Computed values

compound; case; functional; remark; Ru 3d5/2 XPS peak position on a Fermi-referenced binding-energy scale calibrated with one measured line [eV]; ruthenium 3d5/2 core-electron binding energy shift (ΔCEBE) from the same level in the substrate [eV]
bare Ru(0001); "surface Ru atom (bonded to H and 9 Ru; level with the adsorbate-free surface's top heavy atom; one of 3 alike) beside reacted HI (split into I (on Ru) and H (on Ru)), coverage 0.99 per nm²"; PBEsol ΔSCF on r2SCAN+rVV10 geometries; "its lab check passed, but had no case like this; other products may be lower"; 279.72; -0.27